DFT results

Crystal, Space group, System, Method, N(EF) [states/(eV atom)]
titanium nitride (TiN), Fm-3m, "O randomly substituted for N, 2.9 per 100 lattice sites, or 6% of the N sites", DFT (PBEsol), 0.39